First-principles data

We ran RPBE on Ni occupying Al sites at the coincidence-lattice interface of NiAl(110) against Si-terminated SiC(111) of the 3C polytype (one antisite atom per 1.16 nm², matched at 10:14 surface cells, rotated by 10.9°, SiC strained by 1.4% and -0.6%) (remark: the same calculation in r2SCAN missed its lab check; an idealized interface, with no sites tried inside the SiC; includes a transfer of charge that parted faces wouldn't have) and found that its Rice–Wang ΔW per antisite atom segregated to the SiC fracture surface (negative if embrittling) is 1.55 eV.
When wurtzite GaN with In on 41.7% of the cation sites (stress-free, one quasi-random Ga28In20N48 cell) is calculated with r²SCAN+rVV10, the mean Born effective charge of gallium at right angles to the c axis is 2.70 e, the mean Z*∥(Ga), parallel to c is 2.84 e, the mean Born effective charge of indium at right angles to the c axis is 2.80 e, the mean Z*∥(In), parallel to c is 2.96 e, the mean Born effective charge of nitrogen at right angles to the c axis is -2.74 e and the mean Z*∥(N), parallel to c is -2.89 e.
When the etch step *In + *OH + HCl(g) → *In-Cl + H2O(g) (HCl turning OH into H2O, with its Cl going to In; once the site has reacted with 1 HCl) on bare amorphous InGaZnO4 (1.16 nm² cell) is calculated with RPBE//r²SCAN+rVV10 (remark: not checked against measurements; one patch of a glass that a learned potential made; other bonds change too; the reference surface relaxed to a lower form), the transition-state energy relative to the adsorbed products is 1.27 eV and the overall barrier height with desorption, max(Ej − Ei) for state j after state i is 0.84 eV.
When the reaction [C4H10O3Si]H* + MoO2Cl2 → [C4H10O3Si]MoO2Cl* + HCl at a full inhibitor layer of butyltrihydroxysilane (bound by Si(nBu)(OH)3 + NH2* → SiC4H11O3* + NH3; 3.4 per nm²), less one molecule per cell, on amorphous Si₃N₄ with 4.3 NH₂ and 4.3 NH per 100 Å² of surface (1.16 nm² cell, gas at 10 Pa) is calculated with transition-state theory on r²SCAN+rVV10 (remark: not checked against measurements; its edge-sharing tetrahedra may be unusually reactive; one patch of a glass that a learned potential made; the reference layer relaxed to a lower form; the slab has a lower form; with estimated vibrations), the base-10 logarithm of the Arrhenius A factor for reaction from the adsorbed precursor state in s⁻¹ at 400 °C is 13.2 and the log10(k/s⁻¹) from the adsorbed state at 400 °C is 4.9.
When a C atom (bonded to 2 H and 2 C; C-C 1.52 to 1.54 Å) of intact adsorbed BuPO3H2 on dehydrated amorphous SiO₂ with strained, exposed Si sites and 1.4 free OH/nm² (coverage 0.69 per nm²) is calculated with r²SCAN+rVV10 (remark: one small patch, and a learned potential made the glass; the surface is metastable, as it has a lower form; at best metastable, as a reacted form is lower), the length of the C–H bond is 1.09 Å and the perpendicular height above the outermost heavy atom of the adsorbate-free substrate is 1.7 Å.
When a C atom (bonded to O and 2 C, and to O of the surface) of intact adsorbed hexafluoroacetylacetone (enol) on a-HfO₂ (6.7 OH/nm²) (coverage 0.84 per nm²) is calculated with PBEsol ΔSCF on r²SCAN+rVV10 geometries (remark: not checked against measurements; one small patch, and a learned potential made the glass; at best metastable, as a reacted form is lower; a bond of the surface opens), the relative C 1s binding energy (zero at C bonded to O and 2 C in Hhfac vapour, 1.31, 1.36 and 1.52 Å from the neighbouring heavy atoms) is -0.85 eV.
When the elementary step SiHN(CH₃)₂* + * → SiN(CH₃)₂* + H* on Mo(110) is calculated with r²SCAN+rVV10//rev-vdW-DF2 (remark: not checked against measurements), the reaction energy E_rxn, non-interacting separate adsorbates is -0.43 eV.
We ran optB88-vdW//r²SCAN+rVV10 on HfI4 adsorbed on a full inhibitor layer of 3-hexyne (bound by hexyne → C6H9* + ½ H2; 3.4 per nm²) on clean (110) surface of tungsten (1.48 nm² cell) (remark: not checked against measurements) and found that its molecular ΔE_ads (negative for binding) is -0.73 eV.
When a free-standing 0.72 nm thick (100) film of NiAl [Pm-3m] (5 atomic layers, both faces Al-terminated, with 6.1 H atoms/nm² adsorbed in an ordered layer on the top face, 300 K, current along [011]) is calculated with DFT (r2SCAN) (remark: not checked against measurements), the ballistic conductance normalised to width is 7.52 G₀/nm, the area-normalized ballistic conductance is 0.814 ×10¹⁵ S/m², the conductance per unit cross section relative to bulk in the ballistic limit is 0.792 and the electrical conductivity normalized to the bulk value for the same constant relaxation time is 0.862.
We ran DFT-PBEsol on monoclinic (P21/c) Hf0.5Zr0.5O2 with Er on 6.25% of the cation sites and compensating vacancies on 1.56% of the O sites (clamped to the polar phase's (001) plane at -2% biaxial strain, in its own lowest orientation, one quasi-random Hf15Zr15Er2O63 cell) (remark: not checked against measurements) and found that its orientationally averaged static dielectric constant, clamped cell is 18.1, its out-of-plane static permittivity at fixed strain, long axis along the film normal and twofold axis in plane is 15.7, its mean electronic dielectric constant is 5.08, its minimum principal value of the static relative permittivity tensor at fixed strain is 15.5, its intermediate principal static dielectric constant (strain-clamped) is 18.9 and its largest principal static relative permittivity ε^S is 19.8.
When LiMg2Ga [Fm-3m] (r2SCAN structure) is calculated with PBEsol + Boltzmann transport with a constant relaxation time (remark: the same calculation in r2SCAN missed its lab check on Hall coefficients for a constant mean free path), the ordinary RH (295 K, B → 0) is 4.16 ×10⁻¹⁰ m³/C.
We ran r²SCAN on HSE06 geometries on the vacancy-selenium pair (V(Si)–Se(Si)) in diamond cubic Si [Fd3̄m, #227] (charge 0, spin 1, about C3v symmetry, nucleus: Se with 3 Si at 2.43 Å, part of the defect, 3.71 Å from the atom with the most spin) (remark: the ground state is unsure; the isotropic part lacks core polarization; in a test radical the isotropic part was over 25% off the all-electron value) and found that its Fermi contact hyperfine parameter a of ⁷⁷Se is -15.8 MHz and its b(⁷⁷Se) in A∥ = a + 2b is 0.39 MHz.
When an ordered monolayer of the phosphonic acid C10H6F17O3P (R-PO(OH)2 → RPO3H* + ½ H2, R = 1H,1H,2H,2H-perfluorodecyl) on bare Cu(111) is calculated with r²SCAN+rVV10 on rev-vdW-DF2 geometries (remark: not checked against measurements; a small difference, which magnifies errors), the incremental reaction energy per added molecule (2.60 → 3.04 nm⁻², negative if exothermic) is -4.7 eV and the incremental reaction energy per added molecule (3.04 → 3.64 nm⁻², negative if exothermic) is -3.3 eV.
We ran PBEsol (partly with r²SCAN force constants) + T-matrix and Boltzmann transport on F on N's site in BN [F-43m] (neutral) (remark: the same calculation in r2SCAN missed its lab check; from a small supercell, whose images affect the defect strongly; rough, as a distortion around the defect is nearly unstable) and found that its κph (T = 300 K, n_def = 1 × 10¹⁷ cm⁻³) is 865 W/(m·K), its kL (300 K, defect conc. 1e18 cm⁻³) is 842 W/(m·K), its κL at 300 K with 1 × 10¹⁹ defects/cm³ is 727 W/(m·K), its phonon thermal conductivity at 300 K and a defect density of 1 × 10²⁰ cm⁻³ is 388 W/(m·K) and its κph (T = 300 K, n_def = 1 × 10²¹ cm⁻³) is 120 W/(m·K).
When the gas-phase addition Ta((CH3)3CN)(N(CH3)2)3 + BH3 → TaH(BH2NC(CH3)3)(N(CH3)2)3 is calculated with ωB97M-V//ωB97X-D3(BJ) (remark: not checked against measurements; part of the path wasn't followed, so the barrier may be higher), the TS enthalpy at 298 K relative to separated reactants (singlet pathway, step 2 of 2) is -100.6 kJ/mol.
When the breaking of the Si–N bond by two molecules of aqueous HF in a SiF₃-NHSiH₃ cluster representing silicon nitride (3 further explicit waters, etchant at 1 mol/L, its parts already together, associative path) is calculated with ωB97M-V/SMD//B3LYP-D4 (remark: this method missed its lab check), the electronic energy ΔE of the third reaction intermediate (adduct) measured from the separated reactants is -151.7 kJ/mol and the electronic energy of the product complex relative to the isolated reactants is -144.4 kJ/mol.
We ran PBEsol ΔSCF on r²SCAN+rVV10 geometries on an F atom (bonded to C, and to Al of the surface) of intact adsorbed hexafluorobutadiene on bare α-Al2O3(0001) (coverage 0.73 per nm²) (remark: its lab check passed, but had no case like this) and found that its F 1s XPS binding energy referred to the vacuum level of the surface before adsorption and calibrated to a single measured peak is 693.28 eV.
We ran r²SCAN+rVV10//rev-vdW-DF2 on cyclo[C(CH(CH3)2)CHCH2C(CH3)CHCH] adsorbed on Ru(10-15) (remark: the same calculation in rev-vdW-DF2 missed its lab check) and found that its formation energy referenced to gas-phase CH₄ and H₂ is 6.25 eV.
When Cu at the symmetric Σ11 (113)[11̄0] tilt GB in face-centered cubic Ir (1.17 solute atoms per nm²) is calculated with DFT (r2SCAN) (remark: this method missed its lab check), the solute segregation energy from its most stable site in bulk Ir to the most favourable segregation site (negative for exothermic segregation) is -0.23 eV.
When the dissociation of SiH₃OCH(CH₂N(CH₃)₂)(CH₃)* into dmap* and SiH₃* on the Si-terminated NiSi₂(111) surface (dmap: 1-dimethylamino-2-propoxide) is calculated with r²SCAN+rVV10//rev-vdW-DF2 (remark: the same calculation in rev-vdW-DF2 missed its lab check; it probably has a faster way to split), the activation barrier relative to the adsorbed reactant is 0.47 eV and the apparent activation barrier, referenced to the gas-phase reactant is -0.53 eV.
We ran collision-limit rate theory on ωB97M-V//ωB97X-D3(BJ) on the gas-phase ligand exchange TiCpCl3 + BH3 → TiHCpCl2 + BH2Cl (remark: not checked against measurements; no saddle was found, and the real rate may be far lower) and found that its log10 of an upper bound on the fraction of collisions that lead to reaction at 100 °C in the high-pressure limit is -5.9, its log10 of an upper bound on the fraction of collisions that lead to reaction at 200 °C in the high-pressure limit is -4.7, its log10 of an upper bound on the fraction of collisions that lead to reaction at 300 °C in the high-pressure limit is -3.9 and its log10 of an upper bound on the fraction of collisions that lead to reaction at 400 °C in the high-pressure limit is -3.3.
We ran rev-vdW-DF2 on Bi on Se's site in free-standing monolayer 2H-WSe2 and found that its favoured charge state q for EF in the middle of the gap is -1 e.
When the gas-phase reaction SbH2(vinyl) → SbH2 + vinyl is calculated with ωB97M-V//PBE0-D3(BJ) (remark: not checked against measurements), the BDE at 298 K is 268.4 kJ/mol, the ΔG (298 K, 1 bar) is 220 kJ/mol, the ΔG (500 K, 1 bar) is 186 kJ/mol and the ΔG (700 K, 1 bar) is 154 kJ/mol.
When an H atom (neighbours In at 1.80 Å (which has 3 O), In at 2.10 Å (5 O); nearest O at 2.67 and 2.69 Å) at an O vacancy holding two H (charge 0; as two H on metals; the missing O was bonded to 2 In and 1 Ga; nearest metals In at 1.8 Å, Ga at 2.1 Å, In at 2.4 Å, Ga at 3.1 Å and Zn at 3.4 Å) in a-InGaZnO (In:Ga:Zn = 3:1:2) is calculated with LAK on r²SCAN geometries (remark: such values missed their lab check, which had only other elements; a learned potential made the glass; includes a lasting rearrangement of the glass), the quadrupolar coupling C_Q(²H) is 0.062 MHz and the EFG tensor asymmetry is 0.15.
When an In atom (bonded to 6 O at 2.13 to 2.27 Å) (the higher in coupling of 2 such) in amorphous In-Ga-Zn oxide (In:Ga:Zn = 5:1:6) (defect-free, quenched sample 1) is calculated with HSE06 on r²SCAN geometries (remark: such values missed their lab check, which had only other elements; a learned potential made the glass), the ¹¹⁵In NQCC (C_Q) is 74 MHz.
When interstitial B at the coincidence interface of NiAl(110) with two sheets of graphene (most stable site, one solute atom per 1.04 nm², matched at 9:20 surface cells, rotated by 30°, graphene strained by 0.8% and -1.2%) is calculated with r²SCAN+rVV10 (remark: an idealized interface, with no sites tried inside the graphene), the d_min(B-Ni) at the B solute is 1.84 Å, the d_min(B-Al) at the B solute is 2.15 Å, the atoms-in-molecules (AIM) charge of the B solute atom is -1.20 e and the Voronoi polyhedral volume of the B solute atom is 12.5 Å^3.
We ran DFT (r2SCAN) on wurtzite Al0.67Sc0.33N with Zn on 12.5% of the cation sites and compensating vacancies on 4.17% of the N sites (stress-free, one quasi-random Al26Sc16Zn6N46 cell, single domain) (remark: not checked against measurements) and found that its C11 is 263 GPa, its C12 is 134 GPa, its C13 is 117 GPa, its C33 is 182 GPa and its C44 is 91 GPa.
When the reaction MoOBr* → MoO* + Br* on Si-terminated Mo3Si(110) is calculated with harmonic transition-state theory on RPBE//rev-vdW-DF2, the log10 of the forward rate constant in s⁻¹ at 200 °C is 5.4, the log10 of the forward rate constant in s⁻¹ at 300 °C is 6.6, the log10 of the forward rate constant in s⁻¹ at 400 °C is 7.5 and the log10 of the reverse rate constant in s⁻¹ at 300 °C, per site at unit coverages is 11.5.
We ran PBE0-D3(BJ)/SMD//B3LYP-D4 on the aqueous cleavage of the Si-O bond of Si(OSiH3)2(CH3)-OSiH3 (a cluster model of a low-k organosilicate) by HCl (3 further explicit waters, etchant at 1 mol/L, its parts already together, direct path with no adduct) (remark: this method missed its lab check) and found that its Gibbs energy change ΔG for forming the prereaction complex from the separated reactants at 25 °C is 31.8 kJ/mol, its relative Gibbs energy of the TS at 25 °C (Si-Cl formation, Si-O cleavage and 2 H transfers, separated reactants = 0) is 98.3 kJ/mol and its G(product complex) − G(separated reactants) at 25 °C is 72.0 kJ/mol.
When the reaction TiCpCl2* + Al(CH3)2Cl2* → Ti(CH3)CpCl2* + Al(CH3)Cl2* on Al-terminated Al3Ti(110) is calculated with harmonic transition-state theory on RPBE//rev-vdW-DF2 (remark: only an estimate, as no saddle converged; further bonds break past the saddle), the log10 of the forward reaction rate per site in s⁻¹ at unit coverages and 200 °C is -11.6, the log10 of the forward reaction rate per site in s⁻¹ at unit coverages and 300 °C is -7.5, the log10 of the forward reaction rate per site in s⁻¹ at unit coverages and 400 °C is -4.7 and the log10 of the reverse rate constant in s⁻¹ at 300 °C, per site at unit coverages is 0.7.
When Ni on Ga's site in β-Ga2O3 [C2/m] (charge 0, spin 1/2, on the Ga site with 6 O at a mean 2.00 Å, about C1 symmetry) is calculated with DD-PBE0 on HSE06 geometries, the integrated spin density summed over all Ga sites is 0.01 electrons, the integrated spin density summed over all Ni sites is 0.91 electrons and the integrated spin density summed over all O sites is 0.08 electrons.